DFT results

(benzene)(1,3-cyclohexadiene)ruthenium adsorbed on β-Si3N4(0001) with 6.0 NH2 and 6.0 NH per nm², intact molecule, surface coverage 0.67 nm^-2 by ωB97M-V//r2SCAN+rVV10 (remark: not checked against measurements) -> adsorption energy E_ads (negative = exothermic) -0.76 eV
phenol adsorbed on α-quartz SiO2(0001) with 9.7 geminal silanols per nm², intact molecule, surface coverage 0.70 nm^-2 by rev-vdW-DF2//r2SCAN+rVV10 (remark: the same calculation in r2SCAN+rVV10 missed its lab check) -> adsorption energy E_ads (negative = exothermic) -0.62 eV
SiMeCl3 adsorbed on Si(100)-(2×1), with one Cl on each dimer atom, coverage 0.85 per nm², intact by ωB97M-V//r2SCAN+rVV10 (remark: not checked against measurements) -> adsorption energy E_ads (negative = exothermic) -0.34 eV
Si(NMe2)4 adsorbed on hydroxylated α-Al2O3(0001), with 15.3 bridging OH per nm², intact molecule, surface coverage 0.73 nm^-2 by HSE06-D3//r2SCAN+rVV10 (remark: not checked against measurements) -> adsorption energy E_ads (negative = exothermic) -1.02 eV
CO2 adsorbed on Ru(0001) precovered with 5.9 O per nm², 1.02 nm² cell by rev-vdW-DF2 (remark: this method missed its lab check on clean surfaces) -> E_ads (negative if bound) -0.33 eV
SiMe3(OH) adsorbed on hydroxylated monoclinic HfO2(-111), with 2.3 terminal OH and 2.3 bridging OH per nm², intact molecule, surface coverage 0.76 nm^-2 by ωB97M-V//r2SCAN+rVV10 (remark: not checked against measurements) -> adsorption energy E_ads (negative = exothermic) -1.61 eV
NH3 adsorbate on molybdenum (110) with ethylbenzene preadsorbed at an areal density of 1.1 nm⁻², 1.75 nm² cell, PhEt: ethylbenzene by rev-vdW-DF2 (remark: this method missed its lab check on clean surfaces) -> E_ads (negative if bound) -1.02 eV
ZrCl4 on fluorinated anatase TiO2(101) (5.2 terminal and 5.2 bridging F per nm²), intact molecule, surface coverage 0.86 nm^-2 by rev-vdW-DF2//r2SCAN+rVV10 (remark: not checked against measurements) -> adsorption energy E_ads (negative = exothermic) -0.38 eV